| formula | functional | remark | result |
|---|---|---|---|
| a-HfSiO4–crystalline IrV interface, interfacial oxygen 7 nm⁻² | r²SCAN with HSE06 band edges | a learned potential made the glass; doubtful | p-type Schottky barrier height 3.228 eV |
| hexagonal MoN(10-10)/hexagonal CuAlO2(10-10) interface | r²SCAN+rVV10 | this method failed a lab check: work of separation | W_sep 1.99 J/m2 |
| Nb contact on Ge(110) | r²SCAN with HSE06 band edges | - | n-type Schottky barrier height 0.66 eV; p-type Schottky barrier height -0.01 eV |
| tetragonal NbRu(101)/cubic KMgF3(100) interface | r²SCAN+rVV10 | this method failed a lab check: work of separation | W_sep 0.84 J/m2 |